compound, space group, functional, result
Mg2Ni7, C2/m, DFT-r2SCAN, zz component of the Mg electric-field-gradient tensor in its principal axis system 1.01 ×10²¹ V/m²; electric field gradient asymmetry η at the magnesium nucleus 0.13; absolute value of the nuclear quadrupole coupling constant of magnesium 4.85 MHz; maximum magnesium nuclear quadrupole resonance (NQR) frequency 1.45 MHz
Hf2Zr8Ti, C2/m, DFT-r2SCAN, zz component of the Hf electric-field-gradient tensor in its principal axis system 6.61 ×10²¹ V/m²; electric field gradient asymmetry η at the hafnium nucleus 0.86; absolute value of the nuclear quadrupole coupling constant of hafnium 539 MHz; maximum hafnium nuclear quadrupole resonance (NQR) frequency 106 MHz; zz component of the Ti electric-field-gradient tensor in its principal axis system 2.51 ×10²¹ V/m²; electric field gradient asymmetry η at the titanium nucleus 0.16
Cu5Al, P-62m, DFT-r2SCAN, zz component of the Al electric-field-gradient tensor in its principal axis system 0.13 ×10²¹ V/m²; electric field gradient asymmetry η at the aluminum nucleus 0.00; absolute value of the nuclear quadrupole coupling constant of aluminum 0.449 MHz; maximum aluminum nuclear quadrupole resonance (NQR) frequency 0.135 MHz
Ti4PtIn, C2/m, DFT-r2SCAN, zz component of the In electric-field-gradient tensor in its principal axis system -9.50 ×10²¹ V/m²; electric field gradient asymmetry η at the indium nucleus 0.62; absolute value of the nuclear quadrupole coupling constant of indium 177 MHz; maximum indium nuclear quadrupole resonance (NQR) frequency 28.6 MHz
ScMgRuPd, P4mm, DFT-r2SCAN, zz component of the Pd electric-field-gradient tensor in its principal axis system -4.84 ×10²¹ V/m²; electric field gradient asymmetry η at the palladium nucleus 0.00; absolute value of the nuclear quadrupole coupling constant of palladium 77.3 MHz; maximum palladium nuclear quadrupole resonance (NQR) frequency 23.2 MHz
PaRu3, Pm-3m, DFT-r2SCAN, zz component of the Pa electric-field-gradient tensor in its principal axis system 0.00 ×10²¹ V/m²; zz component of the Ru electric-field-gradient tensor in its principal axis system -9.56 ×10²¹ V/m²; electric field gradient asymmetry η at the ruthenium nucleus 0.00; absolute value of the nuclear quadrupole coupling constant of ruthenium 106 MHz; maximum ruthenium nuclear quadrupole resonance (NQR) frequency 31.9 MHz
NH4Li2Be2F7, Pnma, DFT-r2SCAN, zz component of the Li electric-field-gradient tensor in its principal axis system -0.066 ×10²¹ V/m²; electric field gradient asymmetry η at the lithium nucleus 0.49; absolute value of the nuclear quadrupole coupling constant of lithium 0.064 MHz; maximum lithium nuclear quadrupole resonance (NQR) frequency 0.033 MHz; zz component of the Be electric-field-gradient tensor in its principal axis system 0.162 ×10²¹ V/m²; electric field gradient asymmetry η at the beryllium nucleus 0.70
Cu3TaSe2S2, Cmm2, DFT-r2SCAN, zz component of the S electric-field-gradient tensor in its principal axis system -4.46 ×10²¹ V/m²; electric field gradient asymmetry η at the sulfur nucleus 0.09; absolute value of the nuclear quadrupole coupling constant of sulfur 7.48 MHz; maximum sulfur nuclear quadrupole resonance (NQR) frequency 3.75 MHz
ScWMo, Imma, DFT-r2SCAN, zz component of the Mo electric-field-gradient tensor in its principal axis system -5.30 ×10²¹ V/m²; electric field gradient asymmetry η at the molybdenum nucleus 0.23; absolute value of the nuclear quadrupole coupling constant of molybdenum 2.82 MHz; maximum molybdenum nuclear quadrupole resonance (NQR) frequency 0.837 MHz
La6Al2SiS14, P3, DFT-r2SCAN, zz component of the Si electric-field-gradient tensor in its principal axis system -0.67 ×10²¹ V/m²; electric field gradient asymmetry η at the silicon nucleus 0.00
CsRb2Cu2Cl6, C2/m, r2SCAN+U+rVV10, zz component of the Cs electric-field-gradient tensor in its principal axis system -6.31 ×10²¹ V/m²; electric field gradient asymmetry η at the cesium nucleus 0.05; absolute value of the nuclear quadrupole coupling constant of cesium 0.524 MHz; maximum cesium nuclear quadrupole resonance (NQR) frequency 0.112 MHz; zz component of the Rb electric-field-gradient tensor in its principal axis system -1.60 ×10²¹ V/m²; electric field gradient asymmetry η at the rubidium nucleus 0.33
AgCuAsS4, I-4, DFT-r2SCAN, zz component of the Ag electric-field-gradient tensor in its principal axis system 3.05 ×10²¹ V/m²; electric field gradient asymmetry η at the silver nucleus 0.00; zz component of the Cu electric-field-gradient tensor in its principal axis system -3.61 ×10²¹ V/m²; electric field gradient asymmetry η at the copper nucleus 0.00; absolute value of the nuclear quadrupole coupling constant of copper 19.2 MHz; maximum copper nuclear quadrupole resonance (NQR) frequency 9.60 MHz